Simulation summary

crystal, symmetry, method, remark, magnetic moment [μB per atom]
triclinic Mn2WMoO6, P1, r2SCAN+U, -, 0.00
monoclinic NaAsTe2, C2/c, r²SCAN, -, 0.00
triclinic NaLi4NbO5, P-1, r²SCAN, -, 0.00
orthorhombic NiSnO2(OH)2, Fdd2, r2SCAN+U, -, 0.00
tetragonal MnFeGe, P4/nmm, PBE, -, 1.63
Fe3V3O10, P-1, r2SCAN+U, -, 0.06
monoclinic LiVN2, Cc, r²SCAN, -, 0.00
tetragonal BaSrF4, I4_1/amd, r²SCAN, -, 0.00
HfO2, P-62m, PBE, -, 0.00
AcAuSn, P63mc, r²SCAN, -, 0.00
orthorhombic FeTiO4, Cmmm, r2SCAN+rVV10, -, 0.00
triclinic CaLu2HfO6, P-1, r2SCANh, -, 0.00
tetragonal BC2P, I-42d, r²SCAN, -, 0.00
tetragonal Mg5PbBi2, I-4m2, r²SCAN, -, 0.00
HgB3O5, P-1, r²SCAN, -, 0.00
triclinic Fe3Ti5O12, P1, r2SCAN+U, the magnetic order is undecided, 0.10
trigonal LiCuBeS2, P3m1, r2SCANh, -, 0.00
ScTi2BeC4, Immm, r²SCAN, -, 0.00
cubic Ba2AlSbO6, Fm-3m, r²SCAN, -, 0.00
cubic perovskite KUO3, -, r2SCAN+U, -, 0.00
hexagonal Na6MgSeS3, P6_3mc, r²SCAN, -, 0.00
tetragonal potassium cobalt fluoride, I4/mcm, r²SCAN, -, 0.00
rhombohedral Ac3SnS3, R32, r2SCAN+rVV10, -, 0.00
triclinic CuMn2O5, P-1, r2SCAN+U, -, 0.62